Compound  Case  Method  Remark  Calculated post-reaction bandgap of the thin slab with surface states included and the products still adsorbed [eV]
clean α-quartz SiO2(0001) with its dangling bonds closed by Si-O-Si linkages  reaction SiH2(NEt2)2 → SiH2(NEt2)* + NEt2* (dissociative adsorption), 1.44 nm² supercell  HSE06-D3(BJ)//r²SCAN+rVV10  another bond may react more easily; may be largely strain; one edge is a state of the slab's back  4.58